Calculations on vacancy-mediated cobalt self-diffusion in fcc Co (path: a nearest-neighbour hop) with RPBE yield an E_mig of 0.97 eV.

Calculations on Ni on Si's site paired with one Si vacancy in nickel silicide NiSi [Pnma, orthorhombic] with PBEsol (remark: the same calculation in r2SCAN missed its lab check on diffusion in compounds; its lowest form is Ni vacancy plus 2 × Ni on Si's site; a lower path may exist) yield a migration barrier along the a axis of 1.75 eV, a total activation enthalpy of diffusion along [100], ΔH_f + ΔH_m, at stoichiometry and 300 °C of 5.05 eV, a diffusion barrier along [100] with the lowest metastable state along the pathway as the energy zero of 1.50 eV, an E_sp − E_unrec (∥ a), saddle point minus unreconstructed defect of 1.61 eV, a migration barrier along c of 1.78 eV and a Q∥c (formation plus migration), stoichiometric crystal at 300 °C of 5.08 eV.

With rev-vdW-DF2, we obtain for diffusion of the Co self-interstitial in bulk B20 CoSi (remark: the same calculation in r2SCAN missed its lab check; not relaxed in its magnetic state) an E_mig of 1.22 eV.

Calculations on the Al adatom on the CrB-type ZrAl(111) surface with mixed Al/Zr termination (unreconstructed surface, lowest-energy termination) with PBEsol (remark: the same calculation in r2SCAN missed its lab check on pure metals' adatoms) yield an E_m∥, migration barrier in the [10-1] direction of 0.88 eV, an E_a of diffusion ∥ [10-1], formation energy included, stoichiometric crystal at 300 °C of 1.47 eV, a migration barrier across [10-1] of 1.11 eV and a total activation energy of diffusion (E_form + E_mig), direction perpendicular to [10-1], stoichiometric crystal at 300 °C of 1.70 eV.

With PBEsol, we obtain for La on Al's site paired with one Al vacancy in Al-La compound Al2La [Fd-3m, cubic] (remark: the same calculation in r2SCAN missed its lab check on diffusion in compounds) an E_mig of 1.65 eV and a diffusion activation energy Q, E_f + E_m, stoichiometric composition at 300 °C of 4.30 eV.

Calculations on diffusion of silver-site titanium via silver vacancies in 3C-Ag (path: the lowest for long-range travel) with PBEsol yield an E_mig of 0.83 eV.

With RPBE, we obtain for interstitial Mo in Al5Mo [R-3c] (remark: the same calculation in r2SCAN missed its lab check on diffusion in compounds; its lowest form is Mo on Al's site plus Al interstitial; a lower path may exist) an activation energy for migration within the ab plane of 0.71 eV, a basal-plane diffusion activation energy Q, E_f + E_m, stoichiometric composition at 300 °C of 6.69 eV, a diffusion barrier within the basal plane with the lowest metastable state along the pathway as the energy zero of 0.50 eV, an activated-state energy for defect transport parallel to the basal plane, measured from the unreconstructed structure of 0.11 eV, a migration barrier along c of 0.89 eV and a Q∥c (formation plus migration), stoichiometric crystal at 300 °C of 6.87 eV.

Calculations on diffusion of rhodium-site molybdenum via rhodium vacancies in fcc Rh (path: the lowest for long-range travel) with PBEsol yield an E_mig of 2.08 eV.